Simulation summary

Q: What does PET-OMat-S (machine-learned potential) give for Pb4CdS5 (space group #87)?
A: The lowest optical phonon at the zone centre (negative if imaginary) is -49.51 cm⁻¹.

Task: estimate the MACE-MPA-0 (machine-learned potential) result for AgIn2PSe2 (space group #119).
Answer: lowest optical phonon at the zone centre (negative if imaginary) 32.22 cm⁻¹